Computed values

Calculations on an O atom (bonded to 2 In and 1 Ga; to 3 In and 1 Ga without the defect; 1.74 Å from the defect) at interstitial H (charge -1; as a hydroxyl; nearest metals Zn at 2.4 Å, In at 2.5 Å, In at 2.5 Å, In at 2.6 Å and Ga at 2.9 Å) in low-density a-InGaZnO₄ (ρ = 5.53 g/cm³) with HSE06 on r2SCAN geometries (remark: such values missed their lab check; a learned potential made the glass; it may ionize in a larger cell; metals trap two of the electrons, and in HSE06 such forms are almost never as stable as charge +1) yield an oxygen-17 quadrupolar coupling C_Q of 2.56 MHz.